Calculated properties

OH-terminated α-cristobalite SiO$_{2}$(101) with 4.9 single Si-OH groups per nm², band of the O-H stretch of weakly hydrogen-bonded OH bonded to Si (the higher in wavenumber of 2 such; one mode per cell) at the reacting site before the step Mg-O-H* + Hf(NMe2)4 → Mg-O-Hf(NMe2)3* + HNMe2 (earlier: MgCp2 binds at O-H and loses Cp as CpH, then H2O replaces the grafted group's Cp with OH, releasing CpH), in-plane cell area of 1.6 nm² / r²SCAN+rVV10 (remark: other bonds also changed, which the equation doesn't show) / bond length averaged over the stretching bonds: 0.969 angstrom / k$_{∥}$ (Cartesian, interatomic, along the bond): 47.0 eV/Å² / H···O hydrogen-bond length: 2.50 angstrom